Computed values

CsK3Te2 (P-4m2, tetragonal) | r2SCAN | cell volume per atom 50 Å³ per atom
KNaRbIrH6 (F-43m, cubic) | B1WC | cell volume per atom 14 Å³ per atom
In2STeSe (Cc, monoclinic) | PBEsol | cell volume per atom 30 Å³ per atom
MgHfPt2 (Fm-3m, cubic) | HSE06 | cell volume per atom 17 Å³ per atom
Ir2NiSi6 (P-3m1, trigonal) | rSCAN | cell volume per atom 15 Å³ per atom
ScAg2Ga (P4/mmm, tetragonal) | rev-vdW-DF2 | cell volume per atom 19 Å³ per atom
BaSrZnGe (Amm2, orthorhombic) | r2SCAN | cell volume per atom 33 Å³ per atom
LiRuSb2O6 (R3) | SevenNet-l3i5 (machine-learned potential) (remark: doubtful: it relaxed to a cell whose proportions differ from the given one's by over 8%) | cell volume per atom 13 Å³ per atom
W5Ag (Cmmm, orthorhombic) | BLYP | cell volume per atom 17 Å³ per atom
Fe2Co3Ge (P-3m1, trigonal) | r2SCAN | cell volume per atom 12 Å³ per atom
Nb4WMo (P-3m1, trigonal) | r²SCAN+SOC | cell volume per atom 17 Å³ per atom
CaTi2O5 (C2, monoclinic) | HSE06 | cell volume per atom 12 Å³ per atom